DFT results

PBEsol on HSE06 geometries predicts that the boron-boron pair (B_Al–B_Al) in wurtzite AlN in P63mc, hexagonal (q = -1, S = 1/2, approximately C1 symmetry) (remark: this charge is never the stable one) has a net spin on all the Al atoms of 0.31 electrons, a net spin on all the B atoms of 0.42 electrons and a net spin on all the N atoms of 0.28 electrons.